Crystal & Space group & Case & Method & Remark & Result \\
\hline
monoclinic BaSrCa2Zn4Si4 & No. 12 & - & r²SCAN & - & calculated band gap 0.00 eV \\
monoclinic Pb3Te2Br2 & No. 12 & biaxially strained by -1.5% in the (001) plane & HSE06 & - & calculated Eg (direct) 1.664 eV; median photon energy hν for optical transitions 3.545 eV \\
tetragonal Ti-Ta-Al compound TiTa5Al2 & No. 115 & - & HSE06 & - & atomic volume 17.2 Å3/atom \\
monoclinic Ti-Ta-W compound Ti2TaW6 & No. 12 & - & r2SCAN-L & doubtful: it includes the strain energy of another functional's geometry & heat of formation -0.06 eV/atom \\